DFT (r2SCAN) run on UPt₂Si₂ (uranium platinum silicide) (space group P4/nmm) finished: maximum atomic magnetic moment μ_max = 2.45 μB, magnetic polarization J = 0.00 T, absolute spin polarisation at the Fermi level = 0.00 %, FM stabilisation energy against the most favourable competing order = -83 meV per magnetic atom [experiment: ordered moment 1.67 μB (for U)]
DFT (r2SCAN) run on GaTi₃₆O₁₈ (gallium titanium oxide) (space group P3̄m1) finished: average volume per atom = 12.2 Å3/atom
DFT (r2SCAN) run on Li₃In₁₇N₁₈ (lithium indium nitride) (space group Pm) finished: average volume per atom = 14.8 Å3/atom
DFT (r2SCAN) run on Nb₂Mo₂O₁₁ (niobium molybdenum oxide) (space group P2₁/c) finished: average volume per atom = 14.1 Å3/atom
DFT (PBEsol) run on Hf₁₀Ta₆C₁₅ (hafnium tantalum carbide) (space group Im3̄m) finished: magnetic moment = 0.00 μB per atom
DFT (r2SCAN) run on Sr₂Ta₂O₇ (strontium pyrotantalate) (space group Fd3̄m), (111) slab finished: E_surf = 1.43 J/m2
r2SCAN+rVV10 run on HgZnSe₂ (mercury zinc selenide) (space group I4̄2d), (103) slab finished: E_surf = 0.52 J/m2
DFT (r2SCAN) run on CrZrNb10Te16 (space group Pm) (remark: the magnetic order is undecided) finished: maximum atomic magnetic moment μ_max = 3.17 μB, magnetic polarization J = 0.00 T, absolute spin polarisation at the Fermi level = 0.00 %, FM stabilisation energy against the most favourable competing order = -2 meV per magnetic atom
DFT (r2SCAN) run on Na2B5C2N3 (space group C2221) finished: shear modulus = 77 GPa, Young's modulus = 189 GPa
DFT (r2SCAN) run on Ta₄B₂C₃ (space group P6̄m2) finished: shear modulus = 206 GPa, Young's modulus = 510 GPa
DFT (r2SCAN) run on Zr-Cu-Hg compound Zr₅CuHg₄ (space group P4/m), non-spin-polarized finished: computed band gap Eg = 0.00 eV
hybrid DFT (HSE06) run on Ta2Te2O9 (space group Pbcn) finished: computed lowest direct bandgap = 4.46 eV